First-principles data

wurtzite GaAs, -1.5% isotropic strain within the (0001) plane
functional: PBE
lowest zone-centre optic mode frequency (negative when imaginary): 57.57 cm^-1

orthorhombic AlNiIrCo in Pmmm, orthorhombic
functional: PET-OMat-S (machine-learned potential)
shear modulus (VRH average): 74.36 GPa
E_Hill: 198.8 GPa
Voigt-Reuss-Hill Poisson ratio ν_VRH: 0.337
v_L (polycrystal): 5.170 km s⁻¹
transverse elastic wave velocity in the polycrystal: 2.567 km s⁻¹
elastic Debye temperature θ_D: 370.6 K

rock-salt SnSb, uniaxial strain ε = -1% along [001]
functional: SCAN
DOS near E_F (about ±0.2 eV): 0.432 states/eV per atom
mean Fermi velocity ⟨v_F⟩: 14.18 10⁵ m/s
strain energy per atom: 1.359 meV per atom
longitudinal stress in uniaxial tension (+) or compression (−): -1.498 GPa

cubic AuPtEu2 in Fm-3m, cubic, +1.2% isotropic strain within the (001) plane
functional: PBEsol
net magnetic moment μ: 3.46 μ_B/atom